Crystal; Case; Functional; Remark; ΔE_TS relative to the clean surface (gas-phase reference for both) [eV]
reaction Rh(acac)(cod)* → Rh(cod)* + acac* on Rh(211) precovered with 11.2 B per nm²; 1.78 nm² cell, acac: acetylacetonate, cod: 1,5-cyclooctadiene; optB88-vdW//rev-vdW-DF2; "the same calculation in rev-vdW-DF2 missed its lab check on clean surfaces' barriers; the clean surface was searched harder than the layer; it binds differently on the clean surface"; 0.59
the reaction SiH3N(CH3)2* → N(CH3)2* + SiH3* on Si-terminated C54-TiSi2(111) precovered with 1.7 C6H6 per nm²; 1.82 nm² cell; rev-vdW-DF2; "this method missed its lab check on clean surfaces' barriers; the barrier may be too high, as the path starts above the reactants' lowest state; the clean surface's cell may differ in width; the clean surface's value is doubtful"; -0.02
elementary step H₂(ads) + I(ads) → HI(ads) + H(ads) on Al/Sc-terminated Al₃Sc(111) at a precoverage of 6.0 I nm⁻²; 1.16 nm² surface supercell; rev-vdW-DF2; "this method missed its lab check on clean surfaces' barriers; the barrier may be too high, as the path starts above the reactants' lowest state; it binds differently on the clean surface"; 0.52
MoOCl₄* + B* → MoOCl₃* + BCl* on Mo(321) (16.2 B/nm² precoverage); 1.11 nm² surface supercell; optB88-vdW//rev-vdW-DF2; "the same calculation in rev-vdW-DF2 missed its lab check on clean surfaces' barriers; the surface itself rearranges; the search may have missed a lower arrangement of the layer; the clean surface's value is doubtful"; 2.86
H₂O(a) → OH(a) + H(a) on Ru(101̄5) precovered with 0.6 p-cymene/nm²; 1.69 nm² cell, cymene: p-cymene; RPBE//rev-vdW-DF2; "the search may have missed a lower arrangement of the layer; the clean surface's cell may differ in width"; 0.34
reaction Ir(EtCp)(cod)* → Ir(EtCp)* + cod* on Ir(111) precovered with 3.7 NH per nm²; 1.61 nm² cell, cod: 1,5-cyclooctadiene; optB88-vdW//rev-vdW-DF2; "the same calculation in rev-vdW-DF2 missed its lab check on clean surfaces' barriers; the layer has a lower arrangement that the search missed; the search may have missed a lower arrangement of the layer; only an estimate, as no saddle converged; it binds differently on the clean surface; DFT didn't follow the whole path; the clean surface's value is doubtful"; 0.68
the reaction (Cp)* → cyclo[CCHCHCHCH]* + H* on Si-terminated NiSi2(111) precovered with 15.6 Si per nm²; 1.15 nm² cell; rev-vdW-DF2; "this method missed its lab check on clean surfaces' barriers; the barrier may be too high, as the path starts above the reactants' lowest state; the surface itself rearranges"; 0.41
surface reaction Al(CH₃)₂Cl* → Al(CH₃)₂* + Cl* over Al-terminated Al₃Ta(110) with a preadsorbed Cl density of 8.6 per nm²; 1.4 nm² surface supercell; RPBE//rev-vdW-DF2; "the layer has a lower arrangement that the search missed; the surface itself rearranges; the layer rearranges into a higher form than its reference, and a lower one may exist; may include a further rebuilding of the surface; the clean surface was searched harder than the layer; the clean surface's value is doubtful"; 3.38
the reaction Co(acac)2* → Co(CH3C(O)CHC(CH2)O)(acac)* + H* on Co/Si-terminated CoSi(100) precovered with 6.4 Cl per nm²; 1.56 nm² cell, acac: acetylacetonate; r2SCAN+rVV10//rev-vdW-DF2; "the same calculation in rev-vdW-DF2 missed its lab check on clean surfaces' barriers; the energy of spin polarization is rev-vdW-DF2's; the slab's lower magnetic state isn't used; may be off by tenths of an eV, from the treatment of spin; may be bound too weakly, as this method favours another spin; it binds differently on the clean surface"; 2.46
Si₂Cl₆* dissociation into SiCl₂SiCl₃* and Cl* on the Si-terminated (112) surface of tetragonal MoSi₂ with 4.8 preadsorbed I atoms per nm²; 1.24 nm² surface supercell; optB88-vdW//rev-vdW-DF2; "the same calculation in rev-vdW-DF2 missed its lab check on clean surfaces' barriers; the barrier may be too high, as the path starts above the reactants' lowest state; the surface itself rearranges; the layer rearranges into a higher form than its reference, and a lower one may exist; the clean surface's value is doubtful; it binds differently on the clean surface"; 1.81
reaction Al(CH3CH(CH2)CH3)3* → Al(CH3CH(CH2)CH3)2* + CH3CH(CH2)CH3* on Al-terminated RuAl(100) precovered with 1.9 acac per nm²; 1.61 nm² cell, acac: acetylacetonate; r2SCAN+rVV10//rev-vdW-DF2; "the same calculation in rev-vdW-DF2 missed its lab check on clean surfaces' barriers; the barrier may be too high, as the path starts above the reactants' lowest state; the clean surface was searched harder than the layer; only an estimate, as no saddle converged; it binds differently on the clean surface"; 0.00
Si₂Cl₆* → SiCl₂SiCl₃* + Cl* step on PtSi(011) with Si termination, axes b < a < c, and 17.7 Pt per nm² preadsorbed; 1.58 nm² surface supercell; r2SCAN+rVV10//rev-vdW-DF2; "the same calculation in rev-vdW-DF2 missed its lab check on clean surfaces' barriers; it binds differently on the clean surface"; -0.64
the reaction Al(C2H5)3* → Al(C2H5)2* + C2H5* on Al/Ni-terminated NiAl(110) precovered with 2.4 dmap per nm²; 1.64 nm² cell, dmap: 1-dimethylamino-2-propoxide; RPBE//rev-vdW-DF2; "the layer has a lower arrangement that the search missed; the saddle has no imaginary mode on a rigid slab; it binds differently on the clean surface; the clean surface's cell may differ in width"; 1.39
NbCl₅* → NbCl₄* + Cl* on I-precovered, Si-terminated NbSi₂(101̄2) (5.2 I/nm²); 1.53 nm² surface supercell; r2SCAN+rVV10//rev-vdW-DF2; "the same calculation in rev-vdW-DF2 missed its lab check on clean surfaces' barriers; only an estimate, as no saddle converged; it binds differently on the clean surface"; 1.96
SiH₂N(CH₃)₂–H bond-breaking step SiH₃N(CH₃)₂* → SiH₂N(CH₃)₂* + H* on Si-terminated t-WSi₂(112) with 4.0 N(CH₃)₂ nm⁻² preadsorbed; 1.24 nm² surface supercell; r2SCAN+rVV10//rev-vdW-DF2; "the same calculation in rev-vdW-DF2 missed its lab check on clean surfaces' barriers; it binds differently on the clean surface"; 1.82
SiH₂Cl–Cl bond-breaking step SiH₂Cl₂* → SiH₂Cl* + Cl* on Ni-terminated δ-Ni₂Si(100) (b < a < c) with 13.4 Si nm⁻² preadsorbed; 1.05 nm² surface supercell; RPBE//rev-vdW-DF2; "the surface itself rearranges; it binds differently on the clean surface"; 1.02
CuAl₂(001) surface reaction AlI₃* → AlI₂* + I* (θ phase, Al-terminated slab, 8.2 at./nm² of preadsorbed Cl); 1.46 nm² surface supercell; r2SCAN+rVV10//rev-vdW-DF2; "the same calculation in rev-vdW-DF2 missed its lab check on clean surfaces' barriers; the surface itself rearranges; the layer rearranges into a higher form than its reference, and a lower one may exist; it binds differently on the clean surface; the clean surface's value is doubtful"; 2.03
reaction NiCp(NO)* → Ni(Cp)* + NO* on Ni/Si-terminated NiSi(111) precovered with 7.8 Ni per nm²; 1.16 nm² surface supercell; RPBE//rev-vdW-DF2; it binds differently on the clean surface; -0.09
MoF₅* → MoF₄* + F* on Mo-precovered, Si-terminated Mo₃Si(110) (17.7 Mo/nm²); 1.35 nm² surface supercell; r2SCAN+rVV10//rev-vdW-DF2; "the same calculation in rev-vdW-DF2 missed its lab check on clean surfaces' barriers; the clean surface's value is doubtful; further bonds break past the saddle"; -3.52
reaction TiBr4* → TiBr3* + Br* on Al-terminated γ-TiAl(110) precovered with 8.8 CH3 per nm²; 1.37 nm² surface supercell; r2SCAN+rVV10//rev-vdW-DF2; "the same calculation in rev-vdW-DF2 missed its lab check on clean surfaces' barriers; the surface itself rearranges; counts from the reactant's rearranged layer; the top may be too high, as its layer is in a higher form than the reactant's; the search may have missed a lower arrangement of the layer; may include a further rebuilding of the surface; the layer is metastable; only an estimate, as no saddle converged; the slab's lower magnetic state isn't used; it binds differently on the clean surface"; 2.30